Calculated properties

We ran PET-OMAD-S (machine-learned potential) on PtAgMo (#107) and found that its G_Hill is 84.74 GPa, its Young's modulus (Voigt–Reuss–Hill average) is 222.5 GPa, its elastic constant C11 is 348.9 GPa, its elastic constant C12 is 110.7 GPa, its elastic constant C13 is 151.3 GPa and its elastic constant C33 is 264.7 GPa.

When Pt3SnO8 (#12) is calculated with PET-OMAD-S (machine-learned potential), the G_Hill is 89.69 GPa, the Young's modulus (Voigt–Reuss–Hill average) is 234.3 GPa, the highest phonon frequency at q = 0 for the cell used in the calculation is 747.0 cm^-1, the enthalpy of mixing ΔH_mix from the Pnnm end members PtO2 and SnO2 is 26.86 meV/atom, the VRH Poisson's ratio is 0.306 and the polycrystalline P-wave velocity is 5.538 km s⁻¹.

When α-PbO2-type magnesium hydride (relaxed from Pca21) is calculated with GGA-PBEsol, the G_Hill is 32.60 GPa, the Young's modulus (Voigt–Reuss–Hill average) is 80.03 GPa, the total energy with respect to the rutile-type structure is -2.13 meV/atom, the VRH Poisson's ratio is 0.228 and the polycrystalline P-wave velocity is 7.887 km s⁻¹.

When VAg2CuTe4 (#111) is calculated with PET-OMAD-S (machine-learned potential), the G_Hill is 10.72 GPa, the Young's modulus (Voigt–Reuss–Hill average) is 27.32 GPa, the highest phonon frequency at q = 0 for the cell used in the calculation is 270.1 cm^-1, the VRH Poisson's ratio is 0.274, the polycrystalline P-wave velocity is 2.396 km s⁻¹ and the vt (polycrystal) is 1.336 km s⁻¹.

We ran PET-OMAD-S (machine-learned potential) on PtMo3Hf2 (#166) and found that its G_Hill is 91.81 GPa, its Young's modulus (Voigt–Reuss–Hill average) is 239.7 GPa, its elastic constant C11 is 329.0 GPa, its elastic constant C12 is 162.3 GPa, its elastic constant C13 is 125.1 GPa and its elastic constant C33 is 363.2 GPa.

We ran rVV10 on AlLuBr2Cl4 (#1) and found that its G_Hill is 8.73 GPa, its Young's modulus (Voigt–Reuss–Hill average) is 22.59 GPa, its highest phonon frequency at q = 0 for the cell used in the calculation is 331.7 cm^-1, its enthalpy of mixing ΔH_mix from the C2 end members LuAlCl6 and LuAlBr6 is 2.285 meV/atom and its VRH Poisson's ratio is 0.294.

When Al4NAs2Sb (#82) is calculated with GGA-PBEsol, the G_Hill is 41.70 GPa, the Young's modulus (Voigt–Reuss–Hill average) is 107.4 GPa, the elastic constant C11 is 124.7 GPa, the elastic constant C12 is 64.06 GPa, the elastic constant C13 is 66.65 GPa and the elastic constant C33 is 114.1 GPa.

We ran PET-OMAD-S (machine-learned potential) on AgCu3 (Pmmm) and found that its G_Hill is 37.49 GPa, its Young's modulus (Voigt–Reuss–Hill average) is 103.4 GPa, its VRH Poisson's ratio is 0.379, its polycrystalline P-wave velocity is 4.445 km s⁻¹, its vt (polycrystal) is 1.961 km s⁻¹ and its Debye temperature ΘD from the average sound velocity is 282.4 K.

We ran SevenNet-0+D3(BJ) (machine-learned potential) on Cd2ZnO3 (#36) and found that its G_Hill is 22.13 GPa, its Young's modulus (Voigt–Reuss–Hill average) is 62.27 GPa, its highest phonon frequency at q = 0 for the cell used in the calculation is 506.3 cm^-1, its enthalpy of mixing ΔH_mix from the P63mc end members ZnO and CdO is -1.565 meV/atom, its VRH Poisson's ratio is 0.407 and its polycrystalline P-wave velocity is 4.752 km s⁻¹.

When InAs (F-43m) is measured, the shear modulus is 28 GPa and the Young's modulus is 74 GPa. When indium arsenide (#136) is calculated with PET-OMAD-S (machine-learned potential), the G_Hill is 14.72 GPa, the Young's modulus (Voigt–Reuss–Hill average) is 40.15 GPa, the elastic constant C11 is 57.53 GPa, the elastic constant C12 is 47.45 GPa, the elastic constant C13 is 35.61 GPa and the elastic constant C33 is 92.37 GPa.

When Ga3InPSbAs2 (#25) is calculated with GGA-PBEsol, the G_Hill is 36.65 GPa, the Young's modulus (Voigt–Reuss–Hill average) is 92.20 GPa, the highest phonon frequency at q = 0 for the cell used in the calculation is 347.7 cm^-1, the enthalpy of mixing ΔH_mix from the Pmm2 end members InGa3PAs3 and InGa3PSb3 is 2.368 meV/atom, the VRH Poisson's ratio is 0.258 and the empirical Vickers hardness estimate is 5.534 GPa.

When Cd5S4Te (R3m) is calculated with PET-MAD-S 1.6 (machine-learned potential), the G_Hill is 14.80 GPa, the Young's modulus (Voigt–Reuss–Hill average) is 40.71 GPa, the elastic constant C11 is 75.84 GPa, the elastic constant C12 is 47.30 GPa, the elastic constant C13 is 40.36 GPa and the elastic constant C33 is 82.99 GPa.

When In3KBr4 (#65) is calculated with MACE-MPA-0 (machine-learned potential), the G_Hill is 6.66 GPa, the Young's modulus (Voigt–Reuss–Hill average) is 17.83 GPa, the VRH Poisson's ratio is 0.339, the polycrystalline P-wave velocity is 2.677 km s⁻¹, the vt (polycrystal) is 1.321 km s⁻¹ and the Debye temperature ΘD from the average sound velocity is 131.0 K.

When InAgCu (#9) is calculated with PET-OMat-S (machine-learned potential), the G_Hill is 18.22 GPa, the Young's modulus (Voigt–Reuss–Hill average) is 50.65 GPa, the highest phonon frequency at q = 0 for the cell used in the calculation is 211.5 cm^-1, the VRH Poisson's ratio is 0.390, the polycrystalline P-wave velocity is 3.370 km s⁻¹ and the vt (polycrystal) is 1.433 km s⁻¹.

We ran GGA-PBEsol on PbCaSO6 (#149) and found that its G_Hill is 45.89 GPa, its Young's modulus (Voigt–Reuss–Hill average) is 120.2 GPa, its elastic constant C11 is 233.8 GPa, its elastic constant C12 is 134.8 GPa and its elastic constant C13 is 47.04 GPa.

We ran PET-OMat-S (machine-learned potential) on PtPdAgAl (P4mm) and found that its G_Hill is 51.88 GPa, its Young's modulus (Voigt–Reuss–Hill average) is 138.7 GPa, its elastic constant C11 is 225.3 GPa, its elastic constant C12 is 78.42 GPa, its elastic constant C13 is 119.3 GPa and its elastic constant C33 is 187.1 GPa.